Calculated properties

compound & space group & method & plasma frequency [eV] & rms Fermi velocity [×10⁵ m/s] & resistivity times mean free path [×10⁻¹⁶ Ω m²] & lowest plasma frequency [eV] & highest plasma frequency [eV] & resistivity times mean free path along best axis [×10⁻¹⁶ Ω m²] \\
\hline
SrAl3 & No. 194 & r2SCAN & 3.99 & 5.60 & 18.9 & 3.87 & 4.22 & 18.8 \\
Ag7Au2In2Sn & No. 44 & r2SCAN & 5.95 & 10.2 & 14.7 & 4.60 & 7.02 & 11.2 \\
Mg4In3 & No. 176 & r2SCAN & 6.20 & 9.04 & 12.4 & 6.08 & 6.42 & 11.2 \\
Ba2Au3GaSb4 & P-4m2 & r²SCAN+rVV10 & 4.67 & 9.33 & 22.1 & 1.43 & 5.63 & 15.5 \\
Ca3RuN3 & P63/m & r2SCAN & 0.61 & 1.26 & 187 & 0.41 & 0.88 & 95.9 \\
RhAuBi4 & No. 123 & r²SCAN+rVV10 & 5.31 & 9.34 & 16.9 & 5.26 & 5.33 & 16.7 \\
Cs3Au2Br7 & I4/mmm & r²SCAN+rVV10 & 2.74 & 8.62 & 56.7 & 0.19 & 3.35 & 37.9 \\
Hf2ZrNi2Pd2As4 & No. 6 & r2SCAN & 0.97 & 2.47 & 136 & 0.72 & 1.16 & 90.9 \\
ordered Sc2Te2.5Se0.5 & No. 12 & r²SCAN+rVV10 & 1.40 & 3.47 & 92.6 & 1.09 & 1.67 & 69.5 \\
BaPt2BiSb & No. 11 & r²SCAN+rVV10 & 3.95 & 5.55 & 18.7 & 2.64 & 4.51 & 14.6 \\
Pd8AlTe2 & C2/m & r2SCAN & 3.61 & 4.82 & 19.3 & 3.12 & 3.85 & 17.2 \\
NiRu3Ga4 & No. 47 & r2SCAN & 5.03 & 6.35 & 13.2 & 4.47 & 5.50 & 11.4 \\